{"formula": "C19H15FO2", "sg": "P-1", "xc": "HSE06", "computed minimum direct band gap [eV]": 3.56, "computed band-gap energy (incl. SOC) [eV]": 3.56}
{"formula": "NiCo2Si2", "sg": "No. 51", "xc": "r2SCAN", "Co 3d projected DOS at the Fermi level (states/eV per Co atom)": 0.65, "Ni 3d projected DOS at the Fermi level (states/eV per Ni atom)": 0.39, "Si 3p projected DOS at the Fermi level (states/eV per Si atom)": 0.15}